Within r2SCAN+rVV10, the band of the antisymmetric Ge-Si stretch of Si bonded to two Cl and two Ge (one mode per cell) at the reacting site after the step SiCl2(g) → SiCl2* (at the two atoms of one dimer (bare Ge and bare Ge)) on (001) face of silicon (2×1 structure, rest of the surface covered with H) (2.4 nm² cell) (remark: the product may have lower forms) is found to have a d_avg of the bonds involved in the stretching mode of 2.337 angstrom, a Cartesian force constant of the bonded pair projected onto the bond axis of 9.2 eV/Å² and a weight of the assigned motion in the band of 75 %.
An O atom (bonded to 2 In and 2 Ga; 3.99 Å from the defect) at interstitial H (charge -1; as a hydroxyl; nearest metals Zn at 2.3 Å, Ga at 2.4 Å, Ga at 2.4 Å, In at 2.8 Å and In at 3.2 Å) in In-Ga-Zn oxide (amorphous, 1:3:2 metal atomic ratio) was studied in LAK on r2SCAN geometries (remark: such values missed their lab check; a learned potential made the glass; metals trap two of the electrons, and in HSE06 such forms are almost never as stable as charge +1; includes a lasting rearrangement of the glass), where its ¹⁷O quadrupole coupling constant (C_Q) equals -1.51 MHz.
The reaction CoCl2(TMEDA)* → CoCl2(TMEDA)(g) (TMEDA = tetramethylethylenediamine) at the added Co atom (originally bonded to 3 Co) on Co(0001) with an adatom (1.31 nm² cell) was studied in r2SCAN+rVV10 (remark: not checked against measurements; a ligand lies nearer to the terrace than to the adatom; a state may be metastable), where its energy required for desorption of the etch product equals 3.51 eV.
the gas-phase dissociative ionization e⁻ + ZnH(SH) → ZnH + SH⁺ + 2 e⁻ was studied in r2SCAN-D4//ωB97X-D3(BJ) (remark: not checked against measurements), where its Eth (thermochemical, 0 K) equals 13.97 eV.
Within DFT-HSE06, regular Si-Si bond near the Si₄O₅N₂/Si(001) interface (1.0 Å into the Si from interface 1, total charge 0, reaction: Si-Si + NH3 → Si-NH2 + H-Si) (remark: one path at one site in one model; not checked against measurements) is found to have a ΔE‡ (forward) of 2.41 eV, a barrier height for the reverse reaction of 1.67 eV and an EFS − EIS of 0.74 eV.
Within PBE0-D3(BJ)//ωB97X-D3(BJ), the gas-phase dissociation SF3Br → SF3 + Br (remark: not checked against measurements) is found to have a D_0 of 1.79 eV.
Within ωB97X-D3(BJ), gaseous SiPhCl2 (name: dichloro(phenyl)silicon) is found to have a zero-point energy correction of 2.604 eV.
Within r2SCAN+rVV10, Hf(OMe)4 adsorbed on amorphous Si3N4 with 4.3 NH2 and 4.3 NH per nm² (coverage 0.86 per nm², intact) (remark: one small patch, and a learned potential made the glass; the surface is metastable, as it has a lower form) is found to have a minimum Hf-N distance between adsorbate Hf and surface N of 2.24 angstrom, a minimum O-Si distance between adsorbate O and surface Si of 1.83 angstrom, a closest H···O hydrogen-bonding contact, surface N-H as donor of 2.14 angstrom, a maximum adsorption-induced Hf–O bond length change of 0.301 angstrom and a maximum adsorption-induced C–O bond length change of 0.022 angstrom.
Within PBE0-D3(BJ)/SMD//B3LYP-D4, the aqueous cleavage of the Ga-O bond of [Ga(OH)3-OSi(OH)3]⁻ (a cluster model of a silicate of Ga) by F⁻ (3 further explicit waters, etchant at 1 mol/L, a path on which the metal first binds the new group) (remark: this method missed its lab check; the change with temperature is unreliable; continuum solvation is poor at so high a charge; the metal has fewer neighbors than in many solids, so may react far more easily than its film; the metal may hold too few waters; ωB97M-V's barriers on metals are below measured ones; forms with a further bridge, which can be much lower, were left out) is found to have a log10 of the pseudo-first-order Eyring rate constant per bond in s⁻¹ at 80 °C and 1 mol/L etchant of 2.2.
Cu on Hf's site in HfZrO4 (space group P-1) (an ordered alloy) was studied in DFT-r2SCAN, where its QTAIM charge of the Cu atom with the defect in the +3 charge state equals 1.36 e, its QTAIM charge of the Cu atom with the defect in the +1 charge state equals 1.34 e, its QTAIM charge of the Cu atom with the defect in the -2 charge state equals 1.21 e and its QTAIM charge of the Cu atom with the defect in the -3 charge state equals 0.79 e.
Ni on C's site in 3C-SiC (space group F-43m) (charge +2, Ni relaxed off the site, like an interstitial beside a vacancy) was studied in DFT-HSE06 (remark: from a small supercell, whose images affect the defect strongly), where its minimum principal value of the onsite force-constant tensor Φii of the nickel atom equals 11.3 eV/Å², its on-site force constant of Ni along the intermediate principal axis equals 17.8 eV/Å² and its maximum principal value of the onsite force-constant tensor Φii of the nickel atom equals 17.8 eV/Å².
Within rev-vdW-DF2, the reaction HCO* → CO* + H* on Si-terminated NiSi2(111) (remark: not checked against measurements) is found to have a ΔE_rxn (species adsorbed separately) of 0.52 eV.
The recoil ejection of SiF from the surface of Si0.5Ge0.5(100)-(2×1), with one H on each dimer atom, then modified (H replaced by F: 1.6 per nm²) (kick along the outward normal to the group SiF as a whole, which has 3 Si-Ge bonds to the surface and whose Si lies 1.53 Å below the highest atom, 1.22 nm² cell at 0 K, one trajectory after a recoil of 7.469 eV) was studied in r2SCAN molecular dynamics, where its outward normal displacement Δz of SiF at 10.3 fs equals 0.55 angstrom, its outward normal displacement Δz of SiF at 20.8 fs equals 1.05 angstrom, its outward normal displacement Δz of SiF at 32.8 fs equals 1.51 angstrom, its outward normal displacement Δz of SiF at 49.3 fs equals 2.04 angstrom, its outward normal displacement Δz of SiF at 65.8 fs equals 2.51 angstrom and its outward normal displacement Δz of SiF at 86.8 fs equals 3.03 angstrom.
Within r2SCAN with HSE06 band edges, a Ruᵢ center in zinc-blende boron monophosphide (with the pure elements as reservoirs) (remark: a lower state may be missing; not checked against measurements) is found to have a formation energy with the Fermi level at midgap of 5.54 eV and a most stable charge state with the Fermi level at midgap of 0.00 e.
Within ωB97M-V//ωB97X-D3(BJ), dissociative electron attachment to gas-phase RuH(CO)₃ yielding H⁻ and Ru(CO)₃ (remark: not checked against measurements) is found to have an Eth (thermochemical, 0 K) of 2.02 eV.
Within ωB97M-V//ωB97X-D3(BJ), gas-phase negative ion formation via e⁻ + GeHF → GeF⁻ + H (remark: not checked against measurements) is found to have an Eth (thermochemical, 0 K) of 1.90 eV.
Within LC-ωPBE-D3(BJ)/SMD//B3LYP-D4, the aqueous cleavage of the Hf-O bond of Hf(OH)3-OHf(OH)3 (a cluster model of HfO2) by HF2⁻ (2 further explicit waters, etchant at 1 mol/L, a path on which the metal first binds the new group) (remark: this method missed its lab check; includes the metal's uptake of water; the metal may hold too few waters; forms with a further bridge, which can be much lower, were left out) is found to have a G(reactant complex) − G(separated reactants) at 25 °C of -33.6 kJ mol⁻¹, a free energy of the Hf–F bond-forming transition state TS1 relative to the isolated reactants at 25 °C of -19.9 kJ mol⁻¹, a G_rel of the 1st intermediate (intact bond, new metal-bound group other than H2O, T = 25 °C, referenced to separated reactants) of -98.6 kJ mol⁻¹, a Gibbs energy ΔG of transition state 2 (transfer of hydrogen) relative to the infinitely separated reactants at 25 °C of -84.3 kJ mol⁻¹, a Gibbs free energy of the second intermediate (bond intact, new non-water ligand on the metal) relative to the separated reactants at 25 °C of -107.9 kJ mol⁻¹ and a ΔG‡ for Hf-F bond formation via TS3 measured from the separated reactants at 25 °C of -87.4 kJ mol⁻¹.
Within DFT-r2SCAN, an O vacancy with added H near the interface of orthorhombic Hf0.5Zr0.5O2(100) on amorphous SiO2 (0.3 Å into the orthorhombic Hf0.5Zr0.5O2 from interface 1) (remark: one site in one model; includes a wider rearrangement of the stack; not checked against measurements) is found to have a binding energy (positive if bound) relative to interstitial H 2.8 Å into the amorphous SiO2 (Fermi level at the CBM of orthorhombic Hf0.5Zr0.5O2) of 0.23 eV.
Within r2SCAN+rVV10, lutetium-doped TiO₂ anatase (2 Lu in place of titanium and 1 vacant oxygen site in 16 formula units) (lowest arrangement found, stress-free, space group P1) (remark: not checked against measurements) is found to have an ECN of Ti of 5.7, a largest titanium shift from the ideal position of 0.32 angstrom and a largest oxygen shift from the ideal position of 0.49 angstrom.
Within r2SCAN with HSE06 band edges, Be on Ga's site in ZnInGaO4 (space group R3m) (in the growth that favours it most, with chemical potentials relative to the elements of -4.85 eV for Be and -3.76 eV for Ga) (remark: not checked against measurements) is found to have a defect formation energy of the +1 charge state for EF at the valence band edge of 1.73 eV, a defect formation energy of the -1 charge state for EF at the valence band edge of 3.44 eV and a formation energy with the Fermi level at midgap of 1.93 eV.
An O atom (bonded to 3 In and 1 Zn; 3.21 Å from the defect) at an O vacancy (charge +2; the missing O was bonded to 4 In; nearest metals In at 2.1 Å, In at 2.3 Å, In at 2.3 Å, In at 2.6 Å and Zn at 3.0 Å) in amorphous In-Zn oxide (In:Zn = 1:1) was studied in HSE06 on r2SCAN geometries (remark: such values missed their lab check; a learned potential made the glass; the sign means little, as η is near 1), where its ¹⁷O quadrupole coupling constant (C_Q) equals 1.92 MHz.
A Ga atom (neighbours O at 1.82, 1.87, 1.92 and 2.06 Å; H at 1.71 Å; nearest metal Zn at 2.92 Å; 1.71 Å from the defect) at interstitial H (charge -1; as H on metal; nearest metals Ga at 1.7 Å, Zn at 1.8 Å, Ga at 2.2 Å, Ga at 2.6 Å and In at 3.5 Å) in In-Ga-Zn oxide (amorphous, 1:3:6 metal atomic ratio) was studied in LAK on r2SCAN geometries (remark: such values missed their lab check; a learned potential made the glass; usually not the lowest form at this charge), where its ⁷¹Ga C_Q equals 13.5 MHz and its EFG tensor asymmetry equals 0.84.
a cyclo[C(CH₃)(SiCl)CHCHCHCH] adsorbate on PtSi(011) with Si termination (axes b < a < c) was studied in rev-vdW-DF2 (remark: the surface itself rearranges), where its q_ads (Bader) equals -0.79 e, its adsorption-induced work function change at a coverage of one adsorbate per 1.58 nm² equals -0.41 eV and its wavenumber of the stiffest harmonic adsorbate mode equals 3095 1/cm.
CH₂C(CH)CH₂* → CH₂C(C)CH₂* + H* on the Al-terminated θ-CuAl₂(001) surface was studied in r2SCAN+rVV10//rev-vdW-DF2 (remark: the same calculation in rev-vdW-DF2 missed its lab check; the surface itself rearranges), where its reaction barrier measured from the adsorbed reactant equals 1.79 eV.
oxygen vacancy in TiN(001)/a-ZrO₂/TiN(001) stack with 5.2 extra O atoms per nm² (4.1 Å from the electrode's outer plane at interface 1, in the amorphous ZrO2, at a site bonded to 3 Zr, 8.6×10¹³ per cm²) was studied in LAK (remark: one site in one model; only metastable here), where its number of electrons donated to the metal gate by the defect, Bader partitioning equals 0.71.
Within HSE06 on r2SCAN+rVV10 geometries, polar orthorhombic (Pca21) ZrO2 with Al on 12.5% of the cation sites and compensating vacancies on 3.12% of the O sites (stress-free, one quasi-random Zr28Al4O62 cell) (remark: not checked against measurements; the polar phase is strongly distorted) is found to have a calculated electronic band gap (counting any defect levels) of 5.37 eV.
wurtzite AlN with In on 16.7% of the cation sites, with the dopants filling adjacent basal planes in turn (stress-free, Al40In8N48 cell, uniform polarization reversal through the layered hexagonal structure) was studied in DFT (LDA) (remark: not checked against measurements), where its polarization reversal barrier equals 292.7 meV per formula unit, its energy of the switched state relative to the initial state, with the dopant sites unchanged equals 0.2 meV per formula unit and its Psp (half the switching charge along c) equals 133.9 μC/cm².
Within DFT-r2SCAN, elemental ruthenium (space group Fm3̄m) (in tension along [100], other stresses relaxed) (remark: past the first instability in r2SCAN) is found to have a transverse strain along [010] at 7.5% tensile strain of -2.1 %, a transverse strain along [010] at 10% tensile strain of -2.6 %, a transverse strain along [010] at 12.5% tensile strain of -3.1 %, a transverse strain along [010] at 15% tensile strain of -3.5 %, a transverse strain along [010] at 17.5% tensile strain of -4.0 % and a transverse strain along [010] at 20% tensile strain of -4.4 %.
Within ωB97X-D3(BJ), the product complex of the gas-phase ligand exchange Nb(CH3O)5 + Si2H6 → NbH(CH3O)4 + CH3OSiH2SiH3 (singlet) is found to have a S − ΣS(free reactants) at 298 K, 1 bar of -185.3 J/(mol K), an O–Si distance for the extra bond between the two reactants of 2.04 angstrom, a bond order (Mayer) of the additional O···Si bonding interaction between the reactants of 0.40 and a sum of Hirshfeld charges on the atoms of the first reactant of 0.19 e.
Within DFT-r2SCAN, La4RuCd (space group F-43m) (r2SCAN structure) is found to have an average Fermi velocity of 1.64 ×10⁵ m/s.
Within DFT-PBEsol, an isolated Mo adatom on 2 ML of pseudomorphic Nb on W(110) (remark: not checked against measurements; the added element's arrangement is assumed) is found to have a hopping barrier along the easiest diffusion direction of 0.261 eV.
Within r2SCAN+SOC + Boltzmann transport with a constant mean free path, full-Heusler Ni₂NbSn (r2SCAN structure) (remark: the same calculation in r2SCAN missed its lab check; the lattice has imaginary phonons at 295 K in one or more functionals) is found to have an initial slope dρ_H/dB of the ordinary Hall resistivity at 295 K (negative if electron-like) of -3.18 ×10⁻¹⁰ m³/C.